Simulation summary

r2SCAN+rVV10 predicts that pyridine adsorbed on hydroxylated hexagonal La2O3(0001), with 10.0 OH per nm² (coverage 0.83 per nm², intact) (remark: one of several forms of this termination; the surface is metastable, as it has a lower form) has a closest bonding distance of adsorbate N to surface La of 2.94 Å.